Simulation summary

When RuNiMgSi in F-43m, #216 is calculated with DFT-r2SCAN, the volume per atom is 12.4 Å³ per atom.
We ran DFT-r2SCAN on Au5Pd6Ta in Cmmm, #65 and found that its volume per atom is 16.1 Å³ per atom.
We ran DFT-r2SCAN on Mg2RhB6 in Pbam and found that its volume per atom is 9.3 Å³ per atom.
When AgMnLa2C in P4/mmm, #123 is calculated with DFT-r2SCAN, the volume per atom is 22.6 Å³ per atom.